Computed values

| Compound | Space group | Functional | Result |
|---|---|---|---|
| AgScTe2 | P3m1 | r2SCAN+rVV10 | mass per unit volume 5.89 g/cc; decomposition energy (negative if stable) 48 meV per atom; energy of cohesion 3.98 eV/atom |
| Li11Pd4 | P-6m2, no. 187 | r²SCAN | mass per unit volume 3.85 g/cc; decomposition energy (negative if stable) 37 meV per atom; energy of cohesion 2.50 eV/atom; density of states at the Fermi level 0.31 per eV per atom |
| Ti2AuN | P63/mmc | PBEsol | mass per unit volume 9.77 g/cc; density of states at the Fermi level 0.35 per eV per atom |
| K2NaBi | P63/mmc, no. 194 | PBE | mass per unit volume 3.15 g/cc; decomposition energy (negative if stable) -14 meV per atom; energy of cohesion 1.74 eV/atom; density of states at the Fermi level 0.012 per eV per atom |
| MnV5O6 | C2/m | r2SCAN+U | mass per unit volume 5.51 g/cc; decomposition energy (negative if stable) 29 meV per atom |
| AlOI | Pmmn | rev-vdW-DF2 | mass per unit volume 4.87 g/cc; decomposition energy (negative if stable) 174 meV per atom |
| TlFeF4 | Ama2, no. 40 | PBE | mass per unit volume 3.64 g/cc; decomposition energy (negative if stable) 17 meV per atom; energy of cohesion 4.00 eV/atom |
| Sr3Ge2O7 | I4/mmm | PBE | mass per unit volume 5.72 g/cc; decomposition energy (negative if stable) 115 meV per atom; energy of cohesion 5.15 eV/atom |
| PaN2 | C2/m, no. 12 | r²SCAN | mass per unit volume 10.72 g/cc; decomposition energy (negative if stable) 92 meV per atom; energy of cohesion 6.95 eV/atom |
| NH4PCl4 | P-1, no. 2 | r2SCAN+D4 | mass per unit volume 1.65 g/cc; decomposition energy (negative if stable) 25 meV per atom |
| Bi4I | C2/m, no. 12 | r2SCAN+D4 | mass per unit volume 8.47 g/cc; decomposition energy (negative if stable) 15 meV per atom; density of states at the Fermi level 0.28 per eV per atom |
| ZnNi2O4 | I41/amd | PBE | mass per unit volume 5.79 g/cc; decomposition energy (negative if stable) -5 meV per atom; energy of cohesion 4.27 eV/atom; density of states at the Fermi level 0.56 per eV per atom |
| KFe3O4 | I-42d, no. 122 | r2SCAN+U | mass per unit volume 2.95 g/cc; decomposition energy (negative if stable) 137 meV per atom |
| NaZnAs | P4/nmm, no. 129 | r2SCAN+rVV10 | mass per unit volume 4.55 g/cc; decomposition energy (negative if stable) -105 meV per atom; energy of cohesion 2.49 eV/atom |
| LiInSn2 | P42/ncm, no. 138 | r²SCAN | mass per unit volume 5.25 g/cc; decomposition energy (negative if stable) 100 meV per atom; energy of cohesion 2.75 eV/atom; density of states at the Fermi level 0.13 per eV per atom |
| SrRh2Ge | R-3m, no. 166 | r²SCAN | mass per unit volume 8.26 g/cc; decomposition energy (negative if stable) -13 meV per atom; energy of cohesion 4.79 eV/atom; density of states at the Fermi level 0.44 per eV per atom |
| Mo2ZnN | P63/mmc | PBE | mass per unit volume 8.83 g/cc; decomposition energy (negative if stable) 112 meV per atom; energy of cohesion 4.85 eV/atom; density of states at the Fermi level 0.40 per eV per atom |
| CaSmAlO4 | I4mm, no. 107 | r2SCAN+rVV10 | mass per unit volume 5.86 g/cc; decomposition energy (negative if stable) 9 meV per atom |
| Ag2NiF8 | P-1, no. 2 | r2SCAN+U | mass per unit volume 4.79 g/cc; decomposition energy (negative if stable) -2 meV per atom |
| KCuSe | I4/m, no. 87 | r²SCAN | mass per unit volume 4.02 g/cc; decomposition energy (negative if stable) 36 meV per atom; energy of cohesion 3.21 eV/atom |
| Ba2MnGaO5 | Imma, no. 74 | r2SCAN+U | mass per unit volume 6.02 g/cc; decomposition energy (negative if stable) 44 meV per atom; density of states at the Fermi level 0.08 per eV per atom |
| Cs2LiScCl6 | Fm-3m, no. 225 | r²SCAN | mass per unit volume 3.24 g/cc; decomposition energy (negative if stable) 6 meV per atom; energy of cohesion 3.86 eV/atom |
| phosphorus nitride imide (PN2H) | P212121, no. 19 | PBEsol | mass per unit volume 2.58 g/cc |
| Tl3TaS4 | I-42d, no. 122 | r²SCAN | mass per unit volume 6.33 g/cc; decomposition energy (negative if stable) 10 meV per atom; energy of cohesion 4.06 eV/atom |